| formula | case | method | remark | result |
|---|---|---|---|---|
| an O vacancy with added NH near the interface of amorphous Al2O3 on amorphous InGaZnO4 | 0.2 Å into the amorphous InGaZnO4 from interface 1 | HISS | one site in one model; a metastable level in HSE06; the passivant doesn't stay bonded at the defect; includes a wider rearrangement of the stack; an unsure charge correction; the same calculation in HSE06 missed its lab check | Fermi level above the amorphous InGaZnO₄ VBM at which charge states +5 and +4 have equal formation energy 2.29 eV |
| substitutional N on an O site near the amorphous SiO₂/amorphous InGaZnO₄ interface | 1.3 Å into the amorphous InGaZnO4 from interface 1, at a site bonded to 1 Ga + 2 In | HISS | one site in one model; the glass itself may hold the carrier; the same calculation in HSE06 missed its lab check | Fermi level above the amorphous InGaZnO₄ VBM at which charge states 0 and -1 have equal formation energy 2.83 eV |